First-principles data

crystal; space group; system; theory; remark; result
rhombohedral GaInN2; R-3m; +1.6% (10-10) biaxial strain; DFT (r2SCAN); -; strain perpendicular to the (10-10) plane -1.117 %
cubic perovskite YbCsCl3; Pm-3m; +2.4% strain along [110], no Poisson relaxation; SG4; without LO-TO splitting; highest phonon wavenumber at q = 0 (without LO–TO splitting) 231 cm^-1